{"compound": "BaAl2ZrO6", "space_group": "R32", "method": "DFT (LDA)", "hole effective mass (harmonic mean over directions) [m₀]": 1.075}
{"compound": "SnGeSi12", "space_group": "R3m, #160", "system": "-0.75% biaxial strain in the (0001) plane", "method": "DFT-PBEsol", "energy difference ΔE with respect to the unstrained lattice [meV atom⁻¹]": 1.487, "average in-plane stress (σ_xx + σ_yy)/2 (tensile > 0) [GPa]": -1.495}
{"compound": "ordered SnSe0.75S0.25", "space_group": "Pm-3m, #221", "system": "on the lattice of Pb4Se3S", "method": "CHGNet 0.3.0 (machine-learned potential)", "remark": "without LO-TO splitting", "highest phonon wavenumber at q = 0 (without LO–TO splitting) [cm^-1]": 45}
{"compound": "Sn4S5Se3", "space_group": "Cm", "system": "Cm order with 54% unlike pairs", "method": "PBE+D3(BJ)", "volume per atom [Å3/atom]": 23.7}